Computed values

short-circuited RhAl/KNbO₃/RhAl (001) heterostructure with Rh-terminated RhAl and with KNbO₃ in the tetragonal P4mm phase, 16 cation planes thick, ending in NbO2 below and KO above, CsCl-type RhAl strained to fit the film, abrupt single-domain model, polarized toward the top interface
functional: PBEsol on r2SCAN+rVV10 geometries
remark: not checked against measurements; the electrode is strained by up to 5.6%; sensitive to the k-mesh; carriers spilled into the film in r2SCAN+rVV10, so barriers and fields reflect a pinned band edge, not the interface
Ez in the film (+z along the out-of-plane polarization): -0.5 MV/cm

shorted parallel-plate capacitor made of (0001)-oriented WZ Ga₀.₆₇Sc₀.₃₃N and (001)-oriented, rhodium-terminated RhAl electrodes, 8 cation planes thick, ordered alloy with zigzag chains of the rarer cation, CsCl-type RhAl strained to fit the film, abrupt single-domain model
functional: RPBE on r2SCAN+rVV10 geometries
remark: not checked against measurements
Ez in the film (+z along the out-of-plane polarization): -2.6 MV/cm

shorted metal-ferroelectric-metal structure of Pca2_1 HfO₂(001) with W(110) as top and bottom electrodes, 8 cation planes thick, bcc W strained to fit the film, abrupt single-domain model, polarization counted from cubic fluorite, with 1/2 O added for each outermost cation at its top interface, polarized toward the top interface
functional: PBEsol on r2SCAN+rVV10 geometries
remark: not checked against measurements
Ez in the film (+z along the out-of-plane polarization): 1.7 MV/cm

TaC(110)/Pca2_1-Hf₀.₅Zr₀.₅O₂(001)/TaC(110) heterostructure under short-circuit boundary conditions, 8 cation planes thick, ordered alloy, rock-salt TaC strained to fit the film, abrupt single-domain model, polarization counted from cubic fluorite
functional: RPBE on r2SCAN+rVV10 geometries
remark: not checked against measurements
Ez in the film (+z along the out-of-plane polarization): -6.3 MV/cm

shorted capacitor of wurtzite Al0.67Sc0.33N (0001) on Pt(111) and under W-ended WN(0001), 8 cation planes thick, ordered alloy with zigzag chains of the rarer cation, fcc Pt and NiAs-type WN strained to fit the film, abrupt single-domain model, polarized toward the top interface
functional: LDA on r2SCAN+rVV10 geometries
remark: not checked against measurements
Ez in the film (+z along the out-of-plane polarization): -1.8 MV/cm

shorted metal-ferroelectric-metal structure of Pca2_1 Hf₀.₅Zr₀.₅O₂(001) with W(110) as top and bottom electrodes, 8 cation planes thick, ordered alloy, bcc W strained to fit the film, abrupt single-domain model, polarization counted from cubic fluorite, with Sc in place of all the outermost cations and 1/2 O removed for each outermost cation at its top interface, polarized away from the top interface
functional: TASK on r2SCAN+rVV10 geometries
remark: not checked against measurements
Ez in the film (+z along the out-of-plane polarization): -2.0 MV/cm

shorted SrRuO₃(001)/PbTiO₃(001)/SrRuO₃(001) MFM stack (tetragonal P4mm ferroelectric, RuO₂ electrode termination), 17 cation planes thick, ending in PbO, cubic perovskite SrRuO3 strained to fit the film, abrupt single-domain model, with La in place of all the outermost cations at its top interface, polarized away from the top interface, reached by spontaneous reversal from the opposite polarity
functional: PBEsol on r2SCAN+rVV10 geometries
remark: not checked against measurements; sensitive to spin; carriers spilled into the film in r2SCAN+rVV10, so barriers and fields reflect a pinned band edge, not the interface
Ez in the film (+z along the out-of-plane polarization): -2.0 MV/cm

a shorted capacitor of polar (Pca21) Hf0.5Zr0.5O2 (111) between Rh(111) electrodes, 10 cation planes thick, ordered alloy, fcc Rh strained to fit the film, abrupt single-domain model, polarization counted from cubic fluorite
functional: TASK on r2SCAN+rVV10 geometries
remark: not checked against measurements
Ez in the film (+z along the out-of-plane polarization): 0.4 MV/cm

short-circuited Pt(001)/PbZr₀.₅Ti₀.₅O₃(001)/Pt(001) capacitor with a tetragonal P4mm film, 16 cation planes thick, ending in (Zr,Ti)O2 below and PbO above, ordered alloy, fcc Pt strained to fit the film, abrupt single-domain model, polarized away from the top interface
functional: LDA on r2SCAN+rVV10 geometries
remark: not checked against measurements
Ez in the film (+z along the out-of-plane polarization): -3.3 MV/cm

ferroelectric o-phase (Pca21) Hf₀.₅Zr₀.₅O₂ (001) layer between two grounded O-terminated RuO₂ (100) contacts, 8 cation planes thick, ordered alloy, rutile RuO2 strained to fit the film, abrupt single-domain model, polarization counted from cubic fluorite, with 1/2 O removed and 1/2 F added for each outermost cation at its top interface, polarized toward the top interface
functional: PBEsol on r2SCAN+rVV10 geometries
remark: not checked against measurements; an electrode reconstructed
Ez in the film (+z along the out-of-plane polarization): -7.1 MV/cm

shorted parallel-plate capacitor made of (0001)-oriented WZ Al₀.₈₆B₀.₁₄N and (111)-oriented, nitrogen-terminated TiN electrodes, 8 cation planes thick, ordered alloy with zigzag chains of the rarer cation, rock-salt TiN strained to fit the film, single domain
functional: TASK on r2SCAN+rVV10 geometries
remark: not checked against measurements; an electrode reconstructed; an interface reacted
Ez in the film (+z along the out-of-plane polarization): 0.2 MV/cm

a shorted capacitor of polar (Pca21) Hf0.5Zr0.5O2 (001) between Mo(110) electrodes, 8 cation planes thick, ordered alloy, bcc Mo strained to fit the film, abrupt single-domain model, polarization counted from cubic fluorite, with 1/2 O added and 1/2 H added for each outermost cation at its top interface, polarized toward the top interface
functional: TASK on r2SCAN+rVV10 geometries
remark: not checked against measurements
Ez in the film (+z along the out-of-plane polarization): -0.4 MV/cm

shorted capacitor of wurtzite Al0.67Sc0.33N (0001) on Mo(110) and under Ru(0001), 8 cation planes thick, ordered alloy with zigzag chains of the rarer cation, bcc Mo and hcp Ru strained to fit the film, abrupt single-domain model, polarized toward the top interface
functional: TASK on r2SCAN+rVV10 geometries
remark: not checked against measurements
Ez in the film (+z along the out-of-plane polarization): 3.4 MV/cm

a shorted capacitor of polar (Pca21) Hf0.5Zr0.5O2 (001) between Re(0001) electrodes, 8 cation planes thick, ordered alloy, hcp Re strained to fit the film, abrupt single-domain model, polarization counted from cubic fluorite
functional: r2SCAN+rVV10
remark: not checked against measurements; the electrode is strained by up to 5.5%
Ez in the film (+z along the out-of-plane polarization): 5.2 MV/cm

shorted MIM capacitor with a wurtzite Ga₀.₆₇Sc₀.₃₃N(0001) dielectric and Pd(111) electrodes, 8 cation planes thick, ordered alloy with zigzag chains of the rarer cation, fcc Pd strained to fit the film, abrupt single-domain model
functional: RPBE on r2SCAN+rVV10 geometries
remark: not checked against measurements
Ez in the film (+z along the out-of-plane polarization): -0.9 MV/cm

ferroelectric o-phase (Pca21) Hf₀.₅Zr₀.₅O₂ (001) layer between two grounded Ti-terminated TiN (111) contacts, 8 cation planes thick, ordered alloy, rock-salt TiN strained to fit the film, abrupt single-domain model, polarization counted from cubic fluorite, with Sc in place of all the outermost cations and 1/2 O removed for each outermost cation at its top interface, polarized toward the top interface
functional: RPBE on r2SCAN+rVV10 geometries
remark: not checked against measurements; the film became distorted at an interface
Ez in the film (+z along the out-of-plane polarization): -2.3 MV/cm

short-circuited Au(001)/PbTiO₃(001)/Au(001) capacitor with a tetragonal P4mm film, 17 cation planes thick, ending in PbO, fcc Au strained to fit the film, abrupt single-domain model
functional: RPBE on r2SCAN+rVV10 geometries
remark: not checked against measurements; the electrode is strained by up to 5.7%
Ez in the film (+z along the out-of-plane polarization): -3.2 MV/cm

short-circuited Co(0001)/wurtzite Al₀.₈₆Sc₀.₁₄N(0001)/Co(0001) capacitor, 8 cation planes thick, ordered alloy with zigzag chains of the rarer cation, hcp Co strained to fit the film, abrupt single-domain model
functional: PBEsol on r2SCAN+rVV10 geometries
remark: not checked against measurements; an electrode reconstructed
Ez in the film (+z along the out-of-plane polarization): 1.2 MV/cm